Simulation summary

Calculations on Co3 Mn1 [P6$_{3}$/mmc] (+1% biaxial strain in the (0001) plane) with MEAM (force field) yield a strain-induced change in total energy of 2.186 meV per atom and a ⟨σ$_{∥}$⟩ (tension positive) of 3.068 GPa.
With r²SCAN, we obtain for CeRu2BP [Cmcm] a θ$_{D}$ from elastic constants of 388.8 K.